Calculated properties

ZrPb$_{2}$CGe$_{2}$ (I$\bar{4}$m2, no. 119) was studied in HSE06, where its min. optical phonon freq. at Γ (imag. as negative) equals -64.34 cm⁻¹.
MgAgAs (P4/nmm, no. 129) was studied in r²SCAN, where its formation energy from the elements equals -0.35 eV per atom.
Within HSE12, ordered Sr$_{2}$Sb$_{0.5}$As$_{0.5}$ (P4/mmm, no. 123) is found to have a density of states within about 0.2 eV of the Fermi energy of 0.373 states/eV per atom, a Voigt–Reuss–Hill shear modulus of 18.22 GPa, an E$_{Hill}$ of 45.91 GPa, a second-order elastic constant C$_{11}$ of 54.53 GPa, a second-order elastic constant C$_{12}$ of 28.54 GPa and a second-order elastic constant C$_{13}$ of 12.25 GPa.
Within PBEsol, MnFeSn2 (Fm-3m) is found to have a density of states within about 0.2 eV of the Fermi energy of 0.901 states/eV per atom, a mean Fermi velocity ⟨v$_{F}$⟩ of 3.217 10⁵ m/s, a spin polarization P close to the Fermi level of -51.94 %, a Voigt–Reuss–Hill shear modulus of 11.06 GPa, an E$_{Hill}$ of 32.05 GPa and a second-order elastic constant C$_{11}$ of 122.4 GPa.
Au$_{2}$HgCl$_{2}$Br$_{2}$ (C2, no. 5) was studied in PBEsol (remark: without LO-TO splitting), where its maximum zone-center phonon frequency (no LO-TO splitting) equals 303 cm⁻¹.
Within HSE06, ZrAuGa (C2/m) is found to have a computed band-gap energy of 0.00 eV.
Within HSE06, W3MoSe8 (P-6m2) (on the lattice of W3MoS8) is found to have a computed band-gap energy of 1.13 eV.
Within PET-OMat-S (machine-learned potential), Nb$_{2}$ZnC (P6$_{3}$/mmc, no. 194) (-1% biaxial strain parallel to (10$\bar{1}$0)) (remark: without LO-TO splitting) is found to have a maximum zone-center phonon frequency (no LO-TO splitting) of 655 cm⁻¹.
Within PBEsol, Hf$_{2}$Zr$_{2}$CN$_{3}$ (Pmm2, no. 25) (in the Hf$_{2}$Ti$_{2}$CN$_{3}$ lattice) is found to have an electron-phonon interaction constant lambda of 0.469 and a 300 K electron mean free path of 10.16 nm.
Within MACE-MPA-0 (machine-learned potential), CaCuRuGe$_{2}$ (I$\bar{4}$m2, no. 119) is found to have a volume of 17.9 Å³/atom.
CdHgZnTe$_{3}$ (P3m1, no. 156) was studied in TASK, where its orientationally averaged effective hole mass (harmonic average) equals 0.179 m_0.
Within B3LYP+SOC, Na2BaSnCl6 (R3) is found to have a second-order elastic constant C$_{33}$ of 21.00 GPa, a second-order elastic constant C$_{44}$ of 8.80 GPa, a Hill-averaged Poisson ratio of 0.311, a longitudinal sound speed in the polycrystalline material of 3.109 km/s, a v$_{t}$ (polycrystal) of 1.627 km/s and a Debye temperature from elastic constants of 172.2 K.